DFT results

compound  case  theory  remark  adsorption energy difference from the bare surface (positive if weaker) [eV]
MoOCl$_{3}$ on Cl-precovered Mo(110) (5.3 Cl/nm²)  1.12 nm² cell  RPBE//rev-vdW-DF2  the same calculation in rev-vdW-DF2 missed its lab check on clean surfaces; the layer rearranges into a higher form than its reference, and a lower one may exist; it may split as it lands; an adsorbed state may be short-lived  1.85
HI on Cl-precovered Ru(0001) (7.9 Cl/nm²)  1.02 nm² cell  optB88-vdW//rev-vdW-DF2  the same calculation in rev-vdW-DF2 missed its lab check on clean surfaces; an adsorbed state may be short-lived; it binds differently on the clean surface  0.52
N2H4 adsorbed on Ir(111) precovered with 3.1 acac per nm²  1.61 nm² cell, acac: acetylacetonate  r2SCAN+rVV10//rev-vdW-DF2  the same calculation in rev-vdW-DF2 missed its lab check on clean surfaces; the layer rearranges into a higher form than its reference, and a lower one may exist; the layer has a lower arrangement that the search missed; the search may have missed a lower arrangement of the layer; the clean surface's cell may differ in width  0.13